{"formula": "Pd + PF3 dissociation channel of the isolated Pd(PF3) molecule", "xc": "B2GP-PLYP-D3(BJ)//ωB97X-D3(BJ)", "remark": "not checked against measurements", "bond cleavage energy at 0 K [eV]": 2.11}
{"formula": "clean Mo(110)", "case": "reaction HfCl4 → HfCl3* + Cl* at a full inhibitor layer of pyridine (bound by pyridine → C5H4N* + ½ H2; 4.6 per nm²), 1.54 nm² of surface per supercell", "xc": "rev-vdW-DF2//r²SCAN+rVV10", "remark": "not checked against measurements", "transition-state energy relative to the separated reactants [eV]": 0.93, "transition-state energy relative to the adsorbed state [eV]": 1.23, "ETS(inhibited) − ETS(uninhibited), each at its best site [eV]": 3.77}